Within PBEsol, F migration by the vacancy mechanism in wurtzite BeO (P63mc) (path: the lowest for long-range travel within one plane, on O's site, paired with a vacancy of O, charge +1) (remark: not checked against measurements) is found to have a migration barrier of 4.34 eV.

Within r2SCAN+rVV10//rev-vdW-DF2, the splitting of surface-bound N2O into surface-bound N2 and O on the molybdenum (110) surface already carrying 2.3 ethylcyclopentadienyl ligands per square nanometer (surface cell area 1.75 nm²) (remark: not checked against measurements; an adsorbed state may be short-lived; it may split as it lands) is found to have a reaction energy (each species adsorbed separately) of -3.04 eV.